PET-OMat-S (machine-learned potential) gives tetragonal Mg2ScAg in P4mm a formation energy of -0.15 eV/atom.
DFT-LDA gives cubic HfRhCuAl in F-43m a formation energy of -0.64 eV/atom.